L21 CrCo2Si; PBE; c12 192.2 GPa; c44 147.1 GPa; maximum local spin moment 1.935 Bohr magnetons; Poisson's ratio from the Hill-averaged bulk and shear moduli 0.314; polycrystalline longitudinal sound velocity 6.937 km s⁻¹; S-wave velocity of the polycrystalline material 3.612 km s⁻¹
WVS2Te2 [P3m1], +4.5% biaxial strain in the (0001) plane; LDA (remark: doubtful: it includes the strain energy of another functional's geometry); energy difference ΔE with respect to the unstrained lattice 61.05 meV per atom